Within r²SCAN+U, La2FeGaO6 (P2_1/c) is found to have a nearest neighbours (Ga–O) of 1.98 Å, a nearest neighbours (Fe–O) of 2.01 Å and a nearest neighbours (La–O) of 2.41 Å.
Within DFT (r2SCAN), SrCuScTeS2 (Cmcm) is found to have a highest polar longitudinal frequency of 322 cm-1.